We ran vdW-DF-C09 on a neutral Cu interstitial in NaSrRhF6 (P312, trigonal) (27 atoms per supercell, pure elements as reference) (remark: doubtful: it includes the strain energy of another functional's geometry) and found that its E_f is 2.20 eV. When Rh4Co5 (I4/mmm, tetragonal) is calculated with GGA-PBEsol, the DOS near EF (about ±0.4 eV) is 1.494 states/eV per atom, the spin polarization near EF is -13.20 % and the max. atomic spin moment ms is 1.638 μB. When In on the Ge site (site 2 of 3) in La2Pd3ZnGe4 (C222, orthorhombic) (1 out of 12) is calculated with r2SCAN meta-GGA, the DOS near EF (about ±0.4 eV) is 0.395 states/eV per atom. We ran MACE-MPA-0 (machine-learned potential) on Mn on the Cr site in Mo3Cr (Pm-3n, cubic) (1 out of 8) and found that its substitutional energy is -0.44 eV. We ran r2SCAN meta-GGA on Mg4CoRh3Si2 (Amm2, orthorhombic) and found that its V/N is 15.5 Å³/atom. We ran HSE06 hybrid DFT on the (11-20) surface plane of ordered In0.6Al0.4P0.2Sb0.8 (R3m, rhombohedral) (thickness t = 4.4 Å) (remark: doubtful: it includes the strain energy of another functional's geometry) and found that its surface formation energy is 0.40 J/m2. We ran r2SCAN meta-GGA on the (101) surface plane of Ta5Fe (P4/mmm, tetragonal) (thickness t = 9.1 Å) and found that its net magnetization is 0.15 Bohr magnetons per atom. We ran r2SCAN meta-GGA on a thin (110)-oriented layer of MgAg2Cu (roughly 11 angstroms thick) and found that its computed Eg is 0.00 eV. We ran HSE06 hybrid DFT on the (100) surface plane of CaYIr2Ga (Imm2, orthorhombic) (thickness t = 10.1 Å) (remark: doubtful: it includes the strain energy of another functional's geometry) and found that its surface formation energy is 1.33 J/m2. When a neutral Pd-site vacancy (site 3 of 4) in Zr3Pd4Sb4 (P1, triclinic) (33 atoms per supercell, pure elements as reference) is calculated with r2SCAN meta-GGA, the E_f is 1.32 eV. When Ge substituting for Sb in Hf3Ti7Ga3Sb3 (P-62m) (1 in 6) is calculated with WC, the DOS near EF (about ±0.4 eV) is 0.760 states/eV per atom. When Co4Se4Br3Cl (P1) is calculated with SCAN+rVV10 (remark: doubtful), the me* is 0.68 m0. When the (10-10) surface plane of Zr2N (P-3m1, trigonal) (thickness t = 11.3 Å) is calculated with r2SCAN meta-GGA, the DOS near EF (about ±0.2 eV) is 0.959 states/eV per atom. When Al on the Zn site (site 5 of 6) in ordered ZnSe0.125Te0.875 (Pmm2, orthorhombic) (1 out of 16) is calculated with HSE06 hybrid DFT, the computed largest spacing between adjacent energy levels near the Fermi level is 1.934 eV and the computed energy separation between the highest filled and lowest empty states is 0.000 eV. We ran r2SCAN meta-GGA on Ti on the Mo site in TaVMoRu (P4mm, tetragonal) (1 out of 8) and found that its unit-cell parameter a is 3.107 angstrom, its unit-cell edge length c is 6.240 angstrom, its average of the 14 shortest interatomic distances from the doping site is 2.882 angstrom and its volume change per atom is 0.076 %. When a neutral N interstitial in AuCu14Zn (Amm2, orthorhombic) (48-atom simulation cell) is calculated with r²SCAN+SOC, the DOS near EF (about ±0.4 eV) is 0.282 states/eV per atom. When the (100) surface plane of Ca2Pt2Pd2P3 (I-4m2, tetragonal) (thickness t = 6.1 Å) is calculated with GGA-PBEsol, the average nearest-neighbour interatomic distance is 2.453 angstrom, the slab thickness between the outermost nuclei is 4.385 angstrom and the closest atom–atom distance is 2.229 angstrom. When ordered Ta0.5Nb1.5TiC3 (C2/m, monoclinic) is calculated with GGA-PBEsol, the V/N is 10.6 Å³/atom. When the (100) surface plane of Cd2ZnSeTe2 (I-4m2, tetragonal) (thickness t = 4.4 Å) is calculated with optB88-vdW, the surface formation energy is 0.32 J/m2. When a (110) film of InGaBi2 (about 13 Å thick (on the ordered crystal's own axes)) is calculated with HSE06 hybrid DFT, the workfunction is 4.05 eV. When SrPd2AsP3 (Imm2) is calculated with r2SCAN meta-GGA (remark: doubtful: the cell and its end members may not have kept one structure), the mixing energy relative to SrPd2P4 and SrPd2As4 in the I4/mmm structure is 17.46 meV atom⁻¹. When B20 PtAl (P213, cubic) is calculated with rev-vdW-DF2 (remark: doubtful), the DOS near EF (about ±0.4 eV) is 0.199 states/eV per atom. When the (110) surface of Mn2CoSn (F-43m) (8.4 Å film) is calculated with optPBE-vdW, the workfunction is 4.52 eV. We ran HISS on the (0001) surface plane of CmCl3 (P63/m, hexagonal) (thickness t = 4.1 Å) and found that its net magnetization is 1.75 Bohr magnetons per atom. When TiVFeCo (F-43m, cubic) is calculated with r2SCAN meta-GGA (remark: doubtful), the DOS near EF (about ±0.4 eV) is 0.784 states/eV per atom, the spin polarization near EF is 52.68 % and the max. atomic spin moment ms is 1.628 μB. When a thin (010)-oriented layer of SrAg2In5 (≈12-Å-thick layer, indices in the ordered crystal's lattice basis) is calculated with GGA-PBEsol, the workfunction is 4.02 eV. We ran PET-MAD-S 1.6 (machine-learned potential) on CaAuAl2 (Cmcm, orthorhombic) and found that its lowest optical phonon frequency at Γ (imaginary shown as negative) is 79.78 cm⁻¹. When the (11-20) surface plane of CdHgZnTe3 (P3m1, trigonal) (thickness t = 9.0 Å) is calculated with WC, the electron affinity is 4.01 eV. When Ca on the Cu site in chalcopyrite copper indium disulfide (1 out of 8) is calculated with GGA-PBEsol, the substitutional energy is -1.69 eV. We ran GGA-PBEsol on the (100) surface plane of Ni5Ge (Cmmm, orthorhombic) (thickness t = 5.3 Å) and found that its net magnetization is 0.21 Bohr magnetons per atom. We ran GGA-PBEsol on a neutral Ni vacancy (site 4 of 4) in NiTeO2 (P1) (32-atom cell, from the pure elements) and found that its E_f is 0.22 eV. We ran r2SCAN meta-GGA on the (001) surface plane of SrSnF6 (Fm-3m, cubic) (thickness t = 4.4 Å) and found that its valence band maximum below the vacuum level is 9.10 eV.